Computed values

Crystal  Symmetry  System  Theory  ⟨v_F⟩ [×10⁵ m/s]
MoNiP2  P63/mmc  r2SCAN structure  PBEsol  4.78